Simulation summary

Formula & Case & Method & Remark & Defect formation energy for electrons exchanged with the electrode Fermi level, with respect to O$_2$ molecules [eV] \\
\hline
O interstitial in an O-enriched TiN(111)/a-HfO$_2$/TiN(111) stack (+5.2 O/nm²) & 2.5 Å inside the electrode from interface 1, 8.6×10¹³ per cm² & GGA-PBEsol & one site in one model; only metastable here; includes a wider rearrangement of the stack; not checked against measurements & 1.11 \\